Calculated properties

bond-order (force field) run on ordered Cd₀.₅Zn₀.₅Te (P4̄m2), (110) plane strained biaxially by +2.4%, remaining dimensions unchanged finished: strain energy = 10.71 meV per atom, mean in-plane stress σ_∥ (positive = tensile) = 2.201 GPa
DFT-PBEsol run on MgZnO2 (Pmmn), -2% biaxial strain in the (010) plane finished: strain energy = 7.638 meV per atom, mean in-plane stress σ_∥ (positive = tensile) = -6.562 GPa
DFT-PBEsol run on cubic perovskite lanthanum aluminate, uniaxial strain ε = -4.5% along [111] finished: strain energy = 28.34 meV per atom, uniaxial stress σ (positive in tension) = -18.91 GPa
PET-OMat-S (machine-learned potential) run on titanium telluride (Ti₂Te₃) (P3̄1c), uniaxial strain ε = -0.8% along [0001] finished: strain energy = 0.275 meV per atom, uniaxial stress σ (positive in tension) = -0.414 GPa
PET-OMat-S (machine-learned potential) run on lithium copper tungsten oxide (Li₂CuW₂O₈) (P1̄), uniaxial strain ε = +1.5% along [100] finished: strain energy = 1.019 meV per atom, uniaxial stress σ (positive in tension) = 1.922 GPa
MACE-MPA-0+D3(BJ) (machine-learned potential) run on ordered WSe₁.₅Te₀.₅, 2D sheet, strained +2% along both in-plane axes finished: strain energy = 11.31 meV per atom, mean in-plane stress (σ_xx + σ_yy)/2 (negative in compression) = 2.707 N/m
PET-OMAD-S (machine-learned potential) run on strontium copper antimonide (SrCu₂Sb₂) (P4/nmm), -1% (001) biaxial strain finished: strain energy = 1.403 meV per atom, mean in-plane stress σ_∥ (positive = tensile) = -1.073 GPa
PET-MAD-S 1.6+D3(BJ) (machine-learned potential) run on WSSe (Pm), -1.2% (001) biaxial strain finished: strain energy = 4.838 meV per atom, mean in-plane stress σ_∥ (positive = tensile) = -3.369 GPa
PET-OMat-S (machine-learned potential) run on HfZrSiGeO₈ (I4̄m2), uniaxial strain ε = +3% along [110] finished: strain energy = 4.602 meV per atom, uniaxial stress σ (positive in tension) = 4.301 GPa
SevenNet-l3i5 (machine-learned potential) run on cobalt platinum silicide (Co₂Pt₃Si₁₀) (I4/mmm), +1.2% (001) biaxial strain finished: strain energy = 1.388 meV per atom, mean in-plane stress σ_∥ (positive = tensile) = 1.244 GPa
PET-OMAD-S (machine-learned potential) run on magnesium zinc oxide (MgZn₅O₆) (P3m1), (0001) plane strained biaxially by +2%, remaining dimensions unchanged finished: strain energy = 9.068 meV per atom, mean in-plane stress σ_∥ (positive = tensile) = 5.916 GPa
SevenNet-l3i5 (machine-learned potential) run on spinel cobalt orthosilicate, +3% (001) biaxial strain finished: strain energy = 3.963 meV per atom, mean in-plane stress σ_∥ (positive = tensile) = 3.615 GPa